Simulation summary

gas-phase reaction Fe(CO)4(thf) → Fe(CO)4 + THF, thf: tetrahydrofuran
functional: a collision-limit estimate on CCSD(T)//PBE0-D3(BJ)
remark: not checked against measurements; a ground state's spin is unsure; a large T1 diagnostic
log10 of an upper bound on the high-pressure rate constant in s⁻¹ at 200 °C: 8.0
log10 of an upper bound on the high-pressure rate constant in s⁻¹ at 300 °C: 10.0
log10 of an upper bound on the high-pressure rate constant in s⁻¹ at 400 °C: 11.5

amorphous HfO2 with 6.7 OH per nm², HfI4 adsorbed on a full inhibitor layer of butylphosphonic acid (bound by BuPO3H2 + OH* → PC4H10O3* + H2O; 3.3 per nm²), 1.19 nm² cell, gas at 10 Pa
functional: transition-state theory on rev-vdW-DF2//r2SCAN+rVV10
remark: not checked against measurements; one patch of a glass that a learned potential made; with estimated vibrations
log10 θ$_{mol}$,eq (fractional, non-reactive) at 250 °C: -9.8